First-principles data

Calculations on the EI fragmentation NbCl5(PH3) + e⁻ → [PH3]⁺ + NbCl5 + 2e⁻ (gas phase) with ωB97M-V//ωB97X-D3(BJ) (remark: not checked against measurements) yield a reaction threshold energy from thermochemistry at 0 K of 10.39 eV.
Calculations on the gas-phase ion-pair formation e⁻ + InHEt → InH⁻ + C2H5⁺ + e⁻ with B2GP-PLYP-D3(BJ)//ωB97X-D3(BJ) (remark: not checked against measurements) yield a reaction threshold energy from thermochemistry at 0 K of 8.72 eV.
With CCSD(T)//ωB97X-D3(BJ), we obtain for the gas-phase dissociative ionization e⁻ + WS → W + S⁺ + 2 e⁻ (remark: not checked against measurements; some of this molecule's thresholds have a large triples correction; includes a large, rough spin-orbit shift; a ground state's spin is unsure) a reaction threshold energy from thermochemistry at 0 K of 15.39 eV.
With r²SCAN-D4//ωB97X-D3(BJ), we obtain for the gas-phase dissociative ionization e⁻ + InBr2I → InBr2 + I⁺ + 2 e⁻ (remark: not checked against measurements) a reaction threshold energy from thermochemistry at 0 K of 12.91 eV.
Calculations on the gas-phase dissociative ionization e⁻ + HfEt(NMe2) → HfEt + NMe2⁺ + 2 e⁻ with PBE0-D3(BJ)//ωB97X-D3(BJ) (remark: not checked against measurements; the spin-orbit correction may lower a closed shell slightly too much; a ground state's spin is unsure; the ion is taken intact, though it has a lower isomer) yield a reaction threshold energy from thermochemistry at 0 K of 12.59 eV.
With ωB97M-V//ωB97X-D3(BJ), we obtain for the gas-phase dissociative ionization e⁻ + SiCl(NH2) → Si(NH2) + Cl⁺ + 2 e⁻ (remark: not checked against measurements) a reaction threshold energy from thermochemistry at 0 K of 17.59 eV.
With B2GP-PLYP-D3(BJ)//ωB97X-D3(BJ), we obtain for the gas-phase dissociative electron attachment e⁻ + As(vinyl)2 → As(vinyl) + C2H3⁻ (remark: not checked against measurements) a reaction threshold energy from thermochemistry at 0 K of 2.45 eV.
Calculations on the gas-phase ion-pair formation e⁻ + 1,3,5-C6H3F3 → C6H3F2⁺ (SMILES Fc1c[c]cc(F)c1) + F⁻ + e⁻ (parent molecule: 1,3,5-trifluorobenzene) with B2GP-PLYP-D3(BJ)//ωB97X-D3(BJ) (remark: not checked against measurements) yield a reaction threshold energy from thermochemistry at 0 K of 10.94 eV.